Calculated properties

Calculations on thermal ALD of molybdenum by successive exposures of Mo(110) to allyl(cyclopentadienyl)molybdenum dicarbonyl, O2 and NH3 (doses: 10 Pa for 2 s then 100 Pa for 10 s then 100 Pa for 10 s, with 5 s purges) with a mean-field microkinetic model on rev-vdW-DF2 (worse than guessing on published processes) (remark: this model missed its lab check; the precursor already loosens a ligand as it lands; the model has no sink for the precursor's carbon, so any that stays limits growth; saturation is unsure, as dense layers rebuild the surface; self-limited growth, with solid MoO2 favoured) yield a net GPC (Mo, 200 °C) of 1.5 atoms/nm² and a net GPC (Mo, 300 °C) of 1.4 atoms/nm².